Computed values

1. AlAs₂BGa₂N₂ (Pm), superlattice with 1/1 periodicity: SevenNet-l3i5 (machine-learned potential) formation energy -0.19 eV per atom
2. CoTa₂W (Fm-3m): LDA (remark: doubtful: it includes the strain energy of another functional's geometry) formation energy -0.04 eV per atom
3. ordered Sn₀.₅Ge₀.₅Se₀.₅Te₀.₂₅S₀.₂₅ (Pm), superlattice with 2/2 periodicity: r²SCAN+rVV10 volume 26.1 Å³ per atom
4. MoS₂Se₂Ta (P-6m2), superlattice with 2/2 periodicity: rev-vdW-DF2 volume 19.9 Å³ per atom
5. ordered In₀.₅Ga₀.₅S, two-dimensional structure: HSE06 computed band gap 2.97 eV
6. C₂Nb₂TaTi (P3m1), superlattice with 1/1 periodicity: GGA-PBE density 8.778 g/cm³, mean distance to the nearest neighbour 2.177 Å, lattice constant a 3.110 Å, lattice constant c 9.904 Å, mean distance from Ta to its 3 nearest neighbours 2.189 Å, mean distance from Ti to its 3 nearest neighbours 2.152 Å
7. Ni3Sn2Bi2 (Cm): LDA (remark: doubtful: it includes the strain energy of another functional's geometry) formation energy -0.14 eV per atom
8. CuAu-ordered GaAs₀.₅P₀.₅ (P-4m2): PET-OMAD-S (machine-learned potential) volume 21.4 Å³ per atom
9. Ba3SrBiSb (Imm2), 1 + 1 superlattice: GGA-PBE density 5.228 g/cm³, mean distance to the nearest neighbour 3.578 Å, lattice constant a 5.269 Å, lattice constant b 5.315 Å, lattice constant c 18.84 Å, mean distance from Bi to its 9 nearest neighbours 3.734 Å
10. Mo2Se3Te (P3m1): PBE+D3(BJ) density 7.416 g/cm³, mean distance to the nearest neighbour 2.562 Å, lattice constant a 3.331 Å, lattice constant c 12.96 Å, mean distance from Mo to its 6 nearest neighbours 2.577 Å
11. Ge₂PbSi (P3m1): PET-OMAD-S (machine-learned potential) volume 26.1 Å³ per atom
12. Cu₂GeLi₄Sb (P-4m2), superlattice with 2/2 periodicity: GGA-PBE computed band gap 0.00 eV